Computed values

| Crystal | System | Method | Remark | Result |
|---|---|---|---|---|
| gaseous MoCl(NMe2) | name: chloro(dimethylamido)molybdenum | G0W0@ωB97X-D3(BJ)//ωB97X-D3(BJ) | not checked against measurements | electron binding energy of occupied level 19, numbered downward from the highest with degenerate levels taken together 16.3 eV; electron binding energy of occupied level 20, numbered downward from the highest with degenerate levels taken together 20.5 eV; electron binding energy of occupied level 21, numbered downward from the highest with degenerate levels taken together 23.4 eV; electron binding energy of occupied level 22, numbered downward from the highest with degenerate levels taken together 23.4 eV; electron binding energy of occupied level 23, numbered downward from the highest with degenerate levels taken together 27.8 eV |
| gaseous Rh(iPr-amd)(CO) | name: carbonyl(N,N'-diisopropylacetamidinato)rhodium | G0W0@ωB97X-D3(BJ)//ωB97X-D3(BJ) | not checked against measurements | electron binding energy of occupied level 19, numbered downward from the highest with degenerate levels taken together 15.4 eV; electron binding energy of occupied level 20, numbered downward from the highest with degenerate levels taken together 16.2 eV; electron binding energy of occupied level 21, numbered downward from the highest with degenerate levels taken together 16.8 eV; electron binding energy of occupied level 22, numbered downward from the highest with degenerate levels taken together 17.5 eV; electron binding energy of occupied level 23, numbered downward from the highest with degenerate levels taken together 18.2 eV; electron binding energy of occupied level 24, numbered downward from the highest with degenerate levels taken together 18.8 eV |
| gaseous Ti(OtBu)4 | name: tetrakis(tert-butoxo)titanium | G0W0@ωB97X-D3(BJ)//ωB97X-D3(BJ) | not checked against measurements | electron binding energy of occupied level 19, numbered downward from the highest with degenerate levels taken together 29.6 eV |
| gaseous Ir(acac) | name: (acetylacetonato)iridium | G0W0@ωB97X-D3(BJ)//ωB97X-D3(BJ) | not checked against measurements | electron binding energy of occupied level 19, numbered downward from the highest with degenerate levels taken together 19.7 eV; electron binding energy of occupied level 20, numbered downward from the highest with degenerate levels taken together 22.8 eV; electron binding energy of occupied level 21, numbered downward from the highest with degenerate levels taken together 24.1 eV; electron binding energy of occupied level 22, numbered downward from the highest with degenerate levels taken together 24.9 eV; electron binding energy of occupied level 23, numbered downward from the highest with degenerate levels taken together 32.0 eV |
| gaseous W(iPr)Cl5 | name: pentachloro(isopropyl)tungsten | G0W0@ωB97X-D3(BJ)//ωB97X-D3(BJ) | not checked against measurements | electron binding energy of occupied level 19, numbered downward from the highest with degenerate levels taken together 25.2 eV; electron binding energy of occupied level 20, numbered downward from the highest with degenerate levels taken together 25.8 eV |
| gaseous W(CO)5(thf) | name: pentacarbonyl(tetrahydrofuran)tungsten | G0W0@ωB97X-D3(BJ)//ωB97X-D3(BJ) | not checked against measurements | electron binding energy of occupied level 19, numbered downward from the highest with degenerate levels taken together 18.1 eV; electron binding energy of occupied level 20, numbered downward from the highest with degenerate levels taken together 18.3 eV; electron binding energy of occupied level 21, numbered downward from the highest with degenerate levels taken together 18.9 eV; electron binding energy of occupied level 22, numbered downward from the highest with degenerate levels taken together 20.8 eV; electron binding energy of occupied level 23, numbered downward from the highest with degenerate levels taken together 20.8 eV; electron binding energy of occupied level 24, numbered downward from the highest with degenerate levels taken together 24.9 eV |
| gaseous SiMe2F(NHSiMe3) | name: fluorodimethyl(trimethylsilylamino)silane | G0W0@ωB97X-D3(BJ)//ωB97X-D3(BJ) | not checked against measurements | electron binding energy of occupied level 19, numbered downward from the highest with degenerate levels taken together 22.1 eV; electron binding energy of occupied level 20, numbered downward from the highest with degenerate levels taken together 22.9 eV; electron binding energy of occupied level 21, numbered downward from the highest with degenerate levels taken together 26.1 eV; electron binding energy of occupied level 22, numbered downward from the highest with degenerate levels taken together 36.2 eV |
| gaseous Ru(allyl)(CO) | name: (allyl)(carbonyl)ruthenium | G0W0@ωB97X-D3(BJ)//ωB97X-D3(BJ) | not checked against measurements | electron binding energy of occupied level 19, numbered downward from the highest with degenerate levels taken together 25.2 eV; electron binding energy of occupied level 20, numbered downward from the highest with degenerate levels taken together 33.6 eV |
| gaseous CoFCl2 | name: dichlorofluorocobalt | G0W0@ωB97X-D3(BJ)//ωB97X-D3(BJ) | not checked against measurements | electron binding energy of occupied level 19, numbered downward from the highest with degenerate levels taken together 17.0 eV; electron binding energy of occupied level 20, numbered downward from the highest with degenerate levels taken together 17.6 eV; electron binding energy of occupied level 21, numbered downward from the highest with degenerate levels taken together 18.2 eV; electron binding energy of occupied level 22, numbered downward from the highest with degenerate levels taken together 25.3 eV; electron binding energy of occupied level 23, numbered downward from the highest with degenerate levels taken together 25.7 eV; electron binding energy of occupied level 24, numbered downward from the highest with degenerate levels taken together 25.9 eV |
| gaseous Ru(allyl)I(CO)3 | name: (allyl)tricarbonyliodoruthenium | G0W0@ωB97X-D3(BJ)//ωB97X-D3(BJ) | not checked against measurements | electron binding energy of occupied level 19, numbered downward from the highest with degenerate levels taken together 35.3 eV |
| gaseous ZrCl3(StBu) | name: (tert-butanethiolato)trichlorozirconium | G0W0@ωB97X-D3(BJ)//ωB97X-D3(BJ) | not checked against measurements | electron binding energy of occupied level 19, numbered downward from the highest with degenerate levels taken together 26.4 eV; electron binding energy of occupied level 20, numbered downward from the highest with degenerate levels taken together 38.3 eV |
| gaseous Mn(MeCp) | name: (methylcyclopentadienyl)manganese | G0W0@ωB97X-D3(BJ)//ωB97X-D3(BJ) | not checked against measurements | electron binding energy of occupied level 19, numbered downward from the highest with degenerate levels taken together 14.6 eV; electron binding energy of occupied level 20, numbered downward from the highest with degenerate levels taken together 16.7 eV; electron binding energy of occupied level 21, numbered downward from the highest with degenerate levels taken together 17.6 eV; electron binding energy of occupied level 22, numbered downward from the highest with degenerate levels taken together 18.0 eV; electron binding energy of occupied level 23, numbered downward from the highest with degenerate levels taken together 21.3 eV; electron binding energy of occupied level 24, numbered downward from the highest with degenerate levels taken together 22.3 eV |
| gaseous IrMeCl3 | name: trichloro(methyl)iridium | G0W0@ωB97X-D3(BJ)//ωB97X-D3(BJ) | not checked against measurements | electron binding energy of occupied level 19, numbered downward from the highest with degenerate levels taken together 25.3 eV |
| gaseous Co(CO)(NO)(CNMe) | name: carbonyl(methyl isocyanide)(nitrosyl)cobalt | G0W0@ωB97X-D3(BJ)//ωB97X-D3(BJ) | not checked against measurements; spin-contaminated | electron binding energy of occupied level 19, numbered downward from the highest with degenerate levels taken together 17.1 eV; electron binding energy of occupied level 20, numbered downward from the highest with degenerate levels taken together 18.6 eV; electron binding energy of occupied level 21, numbered downward from the highest with degenerate levels taken together 19.2 eV; electron binding energy of occupied level 22, numbered downward from the highest with degenerate levels taken together 19.6 eV; electron binding energy of occupied level 23, numbered downward from the highest with degenerate levels taken together 21.4 eV; electron binding energy of occupied level 24, numbered downward from the highest with degenerate levels taken together 25.6 eV |
| gaseous Nb(NtBu)F | name: (tert-butylimido)fluoroniobium | G0W0@ωB97X-D3(BJ)//ωB97X-D3(BJ) | not checked against measurements | electron binding energy of occupied level 19, numbered downward from the highest with degenerate levels taken together 26.5 eV; electron binding energy of occupied level 20, numbered downward from the highest with degenerate levels taken together 34.3 eV |
| gaseous Ta(NtBu)(OH)2 | name: (tert-butylimido)dihydroxotantalum | G0W0@ωB97X-D3(BJ)//ωB97X-D3(BJ) | not checked against measurements | electron binding energy of occupied level 19, numbered downward from the highest with degenerate levels taken together 26.3 eV; electron binding energy of occupied level 20, numbered downward from the highest with degenerate levels taken together 30.2 eV |
| gaseous POI2 | name: diiodooxophosphorus | G0W0@ωB97X-D3(BJ)//ωB97X-D3(BJ) | not checked against measurements | electron binding energy of occupied level 19, numbered downward from the highest with degenerate levels taken together 31.0 eV |
| gaseous Mo(iPr)F5 | name: pentafluoro(isopropyl)molybdenum | G0W0@ωB97X-D3(BJ)//ωB97X-D3(BJ) | not checked against measurements | electron binding energy of occupied level 19, numbered downward from the highest with degenerate levels taken together 25.9 eV; electron binding energy of occupied level 20, numbered downward from the highest with degenerate levels taken together 35.9 eV; electron binding energy of occupied level 21, numbered downward from the highest with degenerate levels taken together 36.6 eV |
| gaseous Sn(nBu)Cl2 | name: butyldichlorotin | G0W0@ωB97X-D3(BJ)//ωB97X-D3(BJ) | not checked against measurements | electron binding energy of occupied level 19, numbered downward from the highest with degenerate levels taken together 21.3 eV; electron binding energy of occupied level 20, numbered downward from the highest with degenerate levels taken together 23.5 eV; electron binding energy of occupied level 21, numbered downward from the highest with degenerate levels taken together 24.2 eV; electron binding energy of occupied level 22, numbered downward from the highest with degenerate levels taken together 24.8 eV; electron binding energy of occupied level 23, numbered downward from the highest with degenerate levels taken together 25.4 eV |